First-principles data

AM05 gives ordered Cs₀.₅Rb₀.₅F (P4/mmm) (remark: doubtful: it includes the strain energy of another functional's geometry) a RbF–CsF mixing energy (Fm3̄m endmembers as reference) of 12.61 meV/atom.